Calculated properties

LiMoOsAl (space group F-43m, no. 216), (001) in-plane biaxial strain of +2.4% | MS0 | mean density of states in a window of roughly ±0.2 eV centred on EF 0.103 states/eV per atom | elastic strain energy 13.23 meV per atom | mean in-plane stress σ∥ (positive = tensile) 6.426 GPa
W2Mo4RuAg (space group Pmmm, no. 47) | LDA | mean density of states in a window of roughly ±0.2 eV centred on EF 1.091 states/eV per atom
Cu3Ti-type Cu3Sn | HSE06 | mean density of states in a window of roughly ±0.2 eV centred on EF 0.207 states/eV per atom
PbSi3 (space group P-6m2, no. 187) | PBEsol | mean density of states in a window of roughly ±0.2 eV centred on EF 0.200 states/eV per atom
discandium carbide (Sc2C) (space group R-3m, no. 166) | PBEsol | mean density of states in a window of roughly ±0.2 eV centred on EF 0.846 states/eV per atom | average band velocity magnitude at EF 1.851 10⁵ m/s | Voigt–Reuss–Hill shear modulus 44.40 GPa | isotropic Young's modulus in the Voigt–Reuss–Hill (VRH) scheme 113.0 GPa | C11 202.6 GPa | C12 63.74 GPa
YP2 (space group P6/mmm, no. 191) | r2SCAN-L | mean density of states in a window of roughly ±0.2 eV centred on EF 0.361 states/eV per atom | average band velocity magnitude at EF 9.581 10⁵ m/s
SnCu (space group R-3m, no. 166) | GAM (remark: doubtful: it relaxed to a cell whose proportions differ from the given one's by over 8%) | mean density of states in a window of roughly ±0.2 eV centred on EF 0.323 states/eV per atom | average band velocity magnitude at EF 13.17 10⁵ m/s | total-energy difference E − E_P63/mmc -51.97 meV per atom
HfAgCuIn (space group F-43m, no. 216) | OFR2 | mean density of states in a window of roughly ±0.2 eV centred on EF 0.336 states/eV per atom | average band velocity magnitude at EF 7.185 10⁵ m/s
W6MoRh (space group Cmmm) | r2SCAN+SOC | mean density of states in a window of roughly ±0.2 eV centred on EF 0.884 states/eV per atom
YHfP2 (space group R-3m, no. 166) | PBEsol | mean density of states in a window of roughly ±0.2 eV centred on EF 0.349 states/eV per atom | average band velocity magnitude at EF 6.897 10⁵ m/s | Voigt–Reuss–Hill shear modulus 76.38 GPa | isotropic Young's modulus in the Voigt–Reuss–Hill (VRH) scheme 189.3 GPa | C11 217.1 GPa | C12 58.66 GPa
niobium disilicide (NbSi2) (space group Cmcm, no. 63) | r2SCAN+rVV10 | mean density of states in a window of roughly ±0.2 eV centred on EF 0.378 states/eV per atom
ScAuZnIn (space group F-43m, no. 216) | r2SCAN | mean density of states in a window of roughly ±0.2 eV centred on EF 0.302 states/eV per atom | average band velocity magnitude at EF 8.420 10⁵ m/s | ħω_p (directional average) 5.614 eV | ρ0λ averaged over transport directions 14.07 10⁻¹⁶ Ω m²
Al5P2As2Bi (space group R3m), -1.5% biaxial strain in the (0001) plane | optB88-vdW | mean density of states in a window of roughly ±0.2 eV centred on EF 0.093 states/eV per atom | elastic strain energy 4.792 meV per atom | mean in-plane stress σ∥ (positive = tensile) -2.109 GPa
NbSb (space group P2_13, no. 198) | PBEsol | mean density of states in a window of roughly ±0.2 eV centred on EF 0.798 states/eV per atom
Y4ZrCu (space group P4/mmm), on the lattice of Sc4ZrCu | LDA | mean density of states in a window of roughly ±0.2 eV centred on EF 0.993 states/eV per atom
Z-phase TaCrN (space group P4/nmm), +1.5% biaxial strain in the (001) plane, other dimensions held | LDA | mean density of states in a window of roughly ±0.2 eV centred on EF 0.385 states/eV per atom
MnAl2 (space group P4/mmm, no. 123) | LDA | mean density of states in a window of roughly ±0.2 eV centred on EF 0.674 states/eV per atom | average band velocity magnitude at EF 3.219 10⁵ m/s | degree of spin polarisation around EF 6.38 % | maximum local spin moment 1.280 Bohr magnetons
TiPdGe (space group P-62m, no. 189), (0001) in-plane biaxial strain of +1.2% | r2SCAN | mean density of states in a window of roughly ±0.2 eV centred on EF 0.402 states/eV per atom | elastic strain energy 2.143 meV per atom | mean in-plane stress σ∥ (positive = tensile) 2.046 GPa
V4GaGe (space group P4/mmm, no. 123), (001) in-plane biaxial strain of -1% | HSE06 | mean density of states in a window of roughly ±0.2 eV centred on EF 0.405 states/eV per atom | elastic strain energy 3.106 meV per atom | mean in-plane stress σ∥ (positive = tensile) -3.581 GPa
Ba2Zn2SiAl (space group P-6m2, no. 187), at the lattice parameters of Ba2Zn2SiSn | mBEEF | mean density of states in a window of roughly ±0.2 eV centred on EF 0.537 states/eV per atom
Mo2WB6 (space group R-3m, no. 166) | PBEsol | mean density of states in a window of roughly ±0.2 eV centred on EF 0.356 states/eV per atom
Ca2Ag3Au (space group R-3m, no. 166), at the lattice parameters of Ca2Pd3Au | vdW-DF-C09 | mean density of states in a window of roughly ±0.2 eV centred on EF 0.605 states/eV per atom
Nd2BiO2 (space group I4/mmm, no. 139) | PBEsol+SOC | mean density of states in a window of roughly ±0.2 eV centred on EF 2.088 states/eV per atom | maximum local spin moment 2.853 Bohr magnetons | largest single-atom μ_orb (magnitude) 2.156 Bohr magnetons
Ga3AlN2As2 (space group Cm) | MS-PBEl | mean density of states in a window of roughly ±0.2 eV centred on EF 0.124 states/eV per atom
LaPtZnAl2 (space group I4mm, no. 107) | r2SCAN | mean density of states in a window of roughly ±0.2 eV centred on EF 0.521 states/eV per atom | ħω_p (directional average) 4.751 eV | Drude ħω_p (ab-plane component) 5.125 eV | free-carrier plasma energy in the c direction 3.898 eV | ρ0λ averaged over transport directions 13.71 10⁻¹⁶ Ω m² | in-plane ρλ product 11.56 10⁻¹⁶ Ω m²
CSi3 (space group P-3m1, no. 164) | PBEsol | mean density of states in a window of roughly ±0.2 eV centred on EF 0.211 states/eV per atom | Voigt–Reuss–Hill shear modulus 63.64 GPa | isotropic Young's modulus in the Voigt–Reuss–Hill (VRH) scheme 160.1 GPa | C11 157.4 GPa | C12 47.09 GPa | C13 86.97 GPa
Co3PdGeSi3 (space group R3) | r2SCAN+rVV10 | mean density of states in a window of roughly ±0.2 eV centred on EF 0.421 states/eV per atom
CdZr3N (space group Pmmm, no. 47), at the lattice parameters of MgZr3N | PBEsol | mean density of states in a window of roughly ±0.2 eV centred on EF 0.656 states/eV per atom | ħω_p (directional average) 3.304 eV | ρ0λ averaged over transport directions 17.68 10⁻¹⁶ Ω m²
WRu2Ag (space group Ama2, no. 40) | r2SCAN | mean density of states in a window of roughly ±0.2 eV centred on EF 0.772 states/eV per atom
V5Ru (space group Cmmm), -0.75% biaxial strain in the (100) plane | HSE06 | mean density of states in a window of roughly ±0.2 eV centred on EF 0.656 states/eV per atom | elastic strain energy 1.308 meV per atom | mean in-plane stress σ∥ (positive = tensile) -2.427 GPa
LaPtSn (space group P-6m2, no. 187), (11-20) in-plane biaxial strain of -3.6% | rMS-RPBEl | mean density of states in a window of roughly ±0.2 eV centred on EF 0.449 states/eV per atom | average band velocity magnitude at EF 4.698 10⁵ m/s | mean in-plane stress σ∥ (positive = tensile) -4.344 GPa
1T-vanadium ditelluride (space group P-3m1, no. 164), (0001) in-plane biaxial strain of -3% | r2SCAN+D3(BJ)+SOC | mean density of states in a window of roughly ±0.2 eV centred on EF 0.617 states/eV per atom | maximum local spin moment 1.593 Bohr magnetons | largest single-atom μ_orb (magnitude) 0.045 Bohr magnetons